Calculated properties

bare Co(0001), surface Co atom (bonded to 9 Co, and to W of the adsorbate; 0.1 Å below the adsorbate-free surface's top heavy atom) beside reacted WOCl4 (split into Cl3OW (on Co) and Cl (on Co)), coverage 1.19 per nm² by r2SCAN+rVV10 (remark: other products may be lower) → minimum Co–Co bond length 2.33 angstrom, longest Co–Co bond 2.56 angstrom, surface–adsorbate Co–W bond length 2.33 angstrom